Calculated properties

LAK on r²SCAN geometries gives 4H-SiC (P63mc) with Zn on 6.25% of the Si sites (3.0×10²¹ cm⁻³) (periodic array of neutral dopants, site beside 4 C (hexagonal), at the undoped r2SCAN lattice, site symmetry 3m, no spin-orbit coupling) (remark: not checked against measurements; another form is close in energy, and other methods may prefer it; its carriers are neither clearly free nor bound; the valence band edge is ill-defined) a calculated lowest minority-spin in-gap impurity band centre, E − E_VBM of 0.14 eV, a calculated lower edge of the lowest minority-spin in-gap impurity band relative to the VBM of -0.12 eV, a calculated E_top − E_VBM of the lowest minority-spin in-gap impurity band of 0.92 eV, an electron filling of the lowest-energy minority-spin impurity band in the bandgap of 78 %, a percentage of the lowest minority-spin impurity band in the gap residing on Zn of 19 % and a site-projected weight on the neighbors of Zn (lowest in-gap impurity band, minority spin) of 44 %. LAK on r²SCAN geometries predicts that cubic diamond (Fd-3m) with 1.56% substitution of C by In (dopant density 2.8×10²¹ cm⁻³) (periodic array of neutral dopants, at the undoped r2SCAN lattice, no spin-orbit coupling) (remark: not checked against measurements; the valence band edge is ill-defined) has a calculated lowest minority-spin in-gap impurity band centre, E − E_VBM of 0.63 eV, a calculated lower edge of the lowest minority-spin in-gap impurity band relative to the VBM of 0.37 eV, a calculated E_top − E_VBM of the lowest minority-spin in-gap impurity band of 1.40 eV, an electron filling of the lowest-energy minority-spin impurity band in the bandgap of 97 %, a percentage of the lowest minority-spin impurity band in the gap residing on In of 29 % and a site-projected weight on the neighbors of In (lowest in-gap impurity band, minority spin) of 38 %. LAK on r²SCAN geometries predicts that 4H-SiC (P63mc) with Tl on 2.78% of the Si sites (1.3×10²¹ cm⁻³) (periodic array of neutral dopants, site beside 4 C (hexagonal), at the undoped r2SCAN lattice, site symmetry 3m, no spin-orbit coupling) (remark: not checked against measurements; another form is close in energy, and other methods may prefer it; the valence band edge is ill-defined) has a calculated lowest minority-spin in-gap impurity band centre, E − E_VBM of 0.12 eV, a calculated lower edge of the lowest minority-spin in-gap impurity band relative to the VBM of -0.02 eV, a calculated E_top − E_VBM of the lowest minority-spin in-gap impurity band of 0.65 eV, an electron filling of the lowest-energy minority-spin impurity band in the bandgap of 82 %, a percentage of the lowest minority-spin impurity band in the gap residing on Tl of 16 % and a site-projected weight on the neighbors of Tl (lowest in-gap impurity band, minority spin) of 34 %. LAK on r²SCAN geometries predicts that 3C-SiC (F-43m) with Zn on 1.56% of the C sites (7.6×10²⁰ cm⁻³) (periodic array of neutral dopants, at the undoped r2SCAN lattice, no spin-orbit coupling) (remark: not checked against measurements) has a calculated lowest minority-spin in-gap impurity band centre, E − E_VBM of 1.89 eV, a calculated lower edge of the lowest minority-spin in-gap impurity band relative to the VBM of 1.77 eV, a calculated E_top − E_VBM of the lowest minority-spin in-gap impurity band of 2.19 eV, an electron filling of the lowest-energy minority-spin impurity band in the bandgap of 89 %, a percentage of the lowest minority-spin impurity band in the gap residing on Zn of 28 % and a site-projected weight on the neighbors of Zn (lowest in-gap impurity band, minority spin) of 32 %. DFT-r2SCAN predicts that the 3C polytype of SiC (F-43m) with zinc substituting for 3.12% of the silicon at a dopant density of 1.5×10²¹ cm⁻³ (periodic array of neutral dopants, at the undoped r2SCAN lattice, no spin-orbit coupling) (remark: not checked against measurements; its carriers are neither clearly free nor bound; the valence band edge is ill-defined) has a calculated lowest minority-spin in-gap impurity band centre, E − E_VBM of 0.12 eV, a calculated lower edge of the lowest minority-spin in-gap impurity band relative to the VBM of -0.09 eV, a calculated E_top − E_VBM of the lowest minority-spin in-gap impurity band of 0.60 eV, an electron filling of the lowest-energy minority-spin impurity band in the bandgap of 92 %, a percentage of the lowest minority-spin impurity band in the gap residing on Zn of 18 % and a site-projected weight on the neighbors of Zn (lowest in-gap impurity band, minority spin) of 41 %.